Compound	Space group	System	Functional	Remark	Result	experiment
trigonal Cu2MgSiS4	P-3m1	-	MACE-MPA-0 (machine-learned potential)	-	C44 1.62 GPa	-
rhombohedral Hg4ZnSe5	R3m	-	Stillinger-Weber (force field)	-	volume 26.9 A^3/atom	-
PbSc2ZrO6	R32	-	DFT (r2SCAN)	-	crystallographic density Dx 6.232 g/cc; mean nearest-neighbour distance 2.058 Å; lattice parameter a 5.672 Å; c 13.90 Å; mean bond length between the Sc site and its 6 nearest neighbours 2.111 Å	-
monoclinic GeSi3O8	C2/m	ε_biax = +1.5% in the (100) plane, all other strains zero	DFT (PBEsol)	-	mean nearest-neighbour distance 1.798 Å; smallest first-neighbour distance of silicon 1.781 Å; longest Si–neighbour distance in the first coordination sphere 1.864 Å	-
GeSi3	P2/m	-0.5% uniaxial strain along [100]	DFT (PBE)	-	longest Si–neighbour distance in the first coordination sphere 2.431 Å; mean transverse strain ε_trans 0.069 %	-
cubic Co2RuSi	Fm-3m	-	DFT (r2SCAN)	doubtful; without LO-TO splitting	highest phonon wavenumber at q = 0 (without LO–TO splitting) 290 cm⁻¹	-
trigonal MnTiAsP	P3m1	-	DFT (PBE)	-	volume 15.6 A^3/atom	-
hexagonal tungsten carbide (WC)	P63mc	-	DFT (r2SCAN)	-	enthalpy of formation 0.45 eV per atom	WC (α, P-6m2): formation enthalpy -9.67 kcal/mol (298.15 K)
tetragonal SnGeSe4	I-4	-	MACE-MPA-0 (machine-learned potential)	-	enthalpy of formation -0.29 eV per atom	-
monoclinic SnSi3O8	P2/m	-	DFT (PBE)	-	volume 9.1 A^3/atom	-
Ga5As4Sb	R3m	-3% biaxial strain in the (10-10) plane, other dimensions held	MACE-MPA-0 (machine-learned potential)	-	E_strained − E_unstrained 21.39 meV/atom; average in-plane stress (tensile positive) -4.995 GPa	-
hexagonal In2AgCu	P-6m2	-	DFT (PBEsol)	-	enthalpy of formation 0.09 eV per atom	-